Computed values

DFT (PBEsol) predicts that tetragonal CoPt2Sc3 (space group P4/mmm, #123) (external pressure of 8 GPa) has an electronic DOS in a window of about ±0.2 eV centered on the Fermi energy of 0.618 states/eV per atom and a near-EF spin polarization of -6.41 %.
r2SCAN meta-GGA gives cubic Cd7Pt3 (space group Im-3m, #229) an electronic DOS in a window of about ±0.4 eV centered on the Fermi energy of 0.368 states/eV per atom.